Calculated properties

Calculations on tetragonal Sc$_{3}$Ru$_{2}$Zn intermetallic (space group #123) with DFT (r2SCAN) yield a ρ$_{ph}$(300 K) in the ab plane of 11.29 μΩ cm, an e-ph resistivity at 300 K (I ∥ c) of 12.26 μΩ cm, an electron-phonon coupling strength λ of 0.352 and an electron mean free path at 300 K of 9.286 nm.
With DFT (r2SCAN), we obtain for trigonal yttrium hafnium nitride (YHf$_{2}$N$_{3}$) (space group #164) a ρ$_{ph}$(300 K) in the ab plane of 15.51 μΩ cm, an e-ph resistivity at 300 K (I ∥ c) of 14.88 μΩ cm, an electron-phonon coupling strength λ of 0.593 and an electron mean free path at 300 K of 7.076 nm.
Calculations on tetragonal Zr$_{5}$Ag intermetallic (space group #123) with DFT (r2SCAN) yield a ρ$_{ph}$(300 K) in the ab plane of 61.25 μΩ cm, an e-ph resistivity at 300 K (I ∥ c) of 116.9 μΩ cm, an electron-phonon coupling strength λ of 0.913 and an electron mean free path at 300 K of 2.171 nm.
With DFT (r2SCAN), we obtain for tetragonal Ti$_{6}$IrPd intermetallic (space group #139) a ρ$_{ph}$(300 K) in the ab plane of 67.24 μΩ cm, an e-ph resistivity at 300 K (I ∥ c) of 125.7 μΩ cm, an electron-phonon coupling strength λ of 0.736 and an electron mean free path at 300 K of 1.894 nm.